Calculated properties

CdSn5Te6 in C2/m, +1% uniaxial strain along [010] | GGA-PBEsol | strain energy: 0.393 meV/atom | uniaxial tensile stress (negative in compression): 0.467 GPa